| Crystal | Case | Functional | Remark | Result |
|---|---|---|---|---|
| pristine molybdenum (110) substrate | C atom (bonded to 3 C and Ru) of intact adsorbed Ru(EtCp)2, surface concentration Γ = 0.89 nm⁻² | r²SCAN+rVV10 | partly dissociated, with a bond stretched by over 18% | length of the shortest carbon–carbon bond 1.42 Å; upper end of the C–C bond-length range 1.49 Å; bonded C–Ru distance 2.32 Å; Δz above the uppermost heavy atom of the adsorbate-free surface 3.6 Å |
| pristine ruthenium (0001) substrate | C atom (bonded to 2 C and 2 Co) of intact adsorbed dicobalt hexacarbonyl tert-butylacetylene, surface concentration Γ = 0.63 nm⁻² | r²SCAN+rVV10 | partly dissociated, with a bond stretched by over 18% | length of the shortest carbon–carbon bond 1.43 Å; upper end of the C–C bond-length range 1.54 Å; minimum C–Co bond length 1.99 Å; distance from C to its farthest bonded Co neighbor 2.01 Å; Δz above the uppermost heavy atom of the adsorbate-free surface 2.8 Å |
| (101) surface of α-cristobalite SiO2 bearing 2.4 trimethylsiloxy and 2.4 OH groups per square nanometer | C atom (in a molecule with no bond to the surface; bonded to 3 C and Hf; one of 2 alike) of intact adsorbed Hf(MeCp)2Me(OMe), surface concentration Γ = 0.61 nm⁻² | r²SCAN+rVV10 | one of several forms of this termination | length of the shortest carbon–carbon bond 1.41 Å; upper end of the C–C bond-length range 1.49 Å; bonded C–Hf distance 2.59 Å; Δz above the uppermost heavy atom of the adsorbate-free surface 0.9 Å |